Computed values

| Compound | Space group | System | Method | Remark | Result |
|---|---|---|---|---|---|
| SrNiSi2 | - | (11-20) film, about 10 Å thick (on the ordered crystal's own axes), with Ir for the outermost Ni | vdW-DF2 | - | density of states within about 0.2 eV of the Fermi energy 0.443 states/eV per atom |
| Sc3Pd2Zn intermetallic | - | (110)-oriented film, ≈9 Å thick, Pd → Ni substitution at the outermost Pd sites | hybrid DFT (HSE06) | - | density of states within about 0.2 eV of the Fermi energy 0.553 states/eV per atom |
| monoclinic Mn1 Sb1 Te1 | #14 | (001) surface plane, 11.8 Å thick layer | BEEF-vdW | - | density of states within about 0.2 eV of the Fermi energy 0.513 states/eV per atom; spin polarization P close to the Fermi level -59.58 %; maximum site-projected spin moment 2.808 μB |
| rhombohedral RhPd4 intermetallic | #166 | (10-11) surface plane, 7.1 Å thick layer | rev-vdW-DF2 | doubtful: the average over energy may be far from the value at the Fermi level itself, and can even change the other way | density of states within about 0.2 eV of the Fermi energy 1.930 states/eV per atom |
| monoclinic francium copper arsenide FrCuAs | #12 | - | hybrid DFT (HSE06) | - | density of states within about 0.2 eV of the Fermi energy 0.299 states/eV per atom |
| orthorhombic La2Rh2Pd intermetallic | #71 | (100) surface plane, 6.9 Å thick layer | hybrid DFT (HSE06) | - | density of states within about 0.2 eV of the Fermi energy 0.585 states/eV per atom |
| tetragonal MnGaSn intermetallic | #139 | (001) surface plane, 6.1 Å thick layer | DFT (r2SCAN) | - | density of states within about 0.2 eV of the Fermi energy 0.480 states/eV per atom; spin polarization P close to the Fermi level 19.66 %; maximum site-projected spin moment 3.847 μB |
| RuIr3 | Pm-3m | (111) surface, 6.6 Å film | DFT (LDA) | - | density of states within about 0.2 eV of the Fermi energy 1.296 states/eV per atom |
| GdCu2In | - | (110) film, about 9 Å thick, with Hf for the outermost Gd | PBEsol+SOC | - | density of states within about 0.2 eV of the Fermi energy 0.644 states/eV per atom; maximum site-projected spin moment 6.767 μB; maximum magnitude of the site-projected orbital moment 0.058 μB |
| orthorhombic TaW3Mo4 intermetallic | #71 | (100) surface plane, 7.9 Å thick layer | hybrid DFT (HSE06) | - | density of states within about 0.2 eV of the Fermi energy 0.663 states/eV per atom |
| orthorhombic tungsten boride W2B3 | #44 | - | DFT-PBEsol | - | density of states within about 0.2 eV of the Fermi energy 0.259 states/eV per atom; G_H 238.2 GPa; E_VRH 580.2 GPa; Hill-averaged Poisson ratio 0.218; polycrystalline P-wave velocity 6.912 km s⁻¹; speed of sound (shear waves, polycrystal) 4.150 km s⁻¹ |
| tetragonal TaMo6 intermetallic | #139 | (100) surface plane, 4.7 Å thick layer | hybrid DFT (HSE06) | - | density of states within about 0.2 eV of the Fermi energy 0.664 states/eV per atom |
| tetragonal B2 Ir1 La2 N2 Rh1 | #115 | (001) surface plane, 7.5 Å thick layer | DFT-PBEsol | - | density of states within about 0.2 eV of the Fermi energy 0.315 states/eV per atom |
| tetragonal terbium copper antimonide TbCuSb2 | #129 | - | DFT-PBEsol | doubtful | density of states within about 0.2 eV of the Fermi energy 1.891 states/eV per atom |
| tetragonal CaNi4Sn6 intermetallic | #121 | (001) surface plane, 14.0 Å thick layer | hybrid DFT (HSE06) | - | density of states within about 0.2 eV of the Fermi energy 0.318 states/eV per atom |
| HfNb2Si2 | P4/mbm | - | vdW-DF-C09 | - | density of states within about 0.2 eV of the Fermi energy 0.228 states/eV per atom |
| monoclinic scandium zirconium carbide Sc2Zr3C4 | #12 | (001) surface plane, 14.1 Å thick layer | DFT-PBEsol | - | density of states within about 0.2 eV of the Fermi energy 0.467 states/eV per atom |
| trigonal C2 Hf3 Nb1 Si2 | #156 | (11-20) surface plane, 8.0 Å thick layer | TM | - | density of states within about 0.2 eV of the Fermi energy 0.433 states/eV per atom |
| tetragonal Cs2 F5 Nb1 O1 Rb1 | #107 | (100) surface plane, 13.3 Å thick layer | hybrid DFT (HSE06) | doubtful: the average over energy may be far from the value at the Fermi level itself, and can even change the other way | density of states within about 0.2 eV of the Fermi energy 0.575 states/eV per atom |
| TiAg2Al | P4/mmm | (110) surface, 4.2 Å film | DFT (r2SCAN) | - | density of states within about 0.2 eV of the Fermi energy 0.710 states/eV per atom; maximum site-projected spin moment 1.351 μB |
| tetragonal Ge2 N1 Y4 | #139 | (001) surface plane, 15.1 Å thick layer | DFT (r2SCAN) | - | density of states within about 0.2 eV of the Fermi energy 0.601 states/eV per atom |
| ZrPd2Cu intermetallic | - | (100)-oriented film, ~8 Å thick ({110} of the parent tetragonal lattice), outermost Cu replaced by Ni | DFT-PBEsol | doubtful | density of states within about 0.2 eV of the Fermi energy 0.889 states/eV per atom |
| rhombohedral LaRu2NiGa4 intermetallic | #166 | (10-10) surface plane, 6.0 Å thick layer | r2SCAN+rVV10 | - | density of states within about 0.2 eV of the Fermi energy 0.612 states/eV per atom |
| purple plague (AuAl2) | #225 | (311) surface plane, 5.4 Å thick layer | vdW-DF2 | doubtful | density of states within about 0.2 eV of the Fermi energy 0.474 states/eV per atom |
| tetragonal Sc2In3 intermetallic | #83 | - | DFT-PBEsol | - | density of states within about 0.2 eV of the Fermi energy 0.717 states/eV per atom; G_H 42.48 GPa; E_VRH 106.2 GPa; C11 118.8 GPa; C12 41.40 GPa; C13 51.87 GPa |
| Au2Cu | Pnma | (100) surface, 8.3 Å film | WC | - | density of states within about 0.2 eV of the Fermi energy 0.326 states/eV per atom |
| tetragonal CaCuSn intermetallic | #129 | (100) surface plane, 8.9 Å thick layer | hybrid DFT (HSE06) | - | density of states within about 0.2 eV of the Fermi energy 0.546 states/eV per atom |
| tetragonal Ta8Sn intermetallic | #139 | (110) surface plane, 13.9 Å thick layer | r2SCAN+SOC | - | density of states within about 0.2 eV of the Fermi energy 1.054 states/eV per atom |
| ZrPd2Au | I4/mmm | (100) surface, 4.0 Å film | hybrid DFT (HSE06) | - | density of states within about 0.2 eV of the Fermi energy 0.925 states/eV per atom |
| tetragonal GaBi2 intermetallic | #139 | - | r2SCAN+SOC | - | density of states within about 0.2 eV of the Fermi energy 0.464 states/eV per atom; mean Fermi velocity ⟨v_F⟩ 8.339 10⁵ m/s |
| hexagonal Ag3Al intermetallic | #187 | (11-20) surface plane, 8.7 Å thick layer | hybrid DFT (HSE06) | - | density of states within about 0.2 eV of the Fermi energy 0.274 states/eV per atom |
| trigonal strontium lanthanum telluride Sr2LaTe3 | #164 | - | hybrid DFT (HSE06) | - | density of states within about 0.2 eV of the Fermi energy 0.276 states/eV per atom |